First-principles data

* zinc-blende CdTe [F-43m]: r²SCAN+rVV10 lattice thermal conductivity in its best direction at 300 K by the Boltzmann equation in r2SCAN 5.51 W/(m K)
* orthorhombic Dy<sub>2</sub>TeS<sub>2</sub> [Immm]: r2SCAN lattice thermal conductivity in its best direction at 300 K by the Boltzmann equation in r2SCAN 5.71 W/(m K)